DFT results

- LiHf2N2Cl2 (space group R-3m): r2SCAN meta-GGA net spin moment 0.00 Bohr magnetons per atom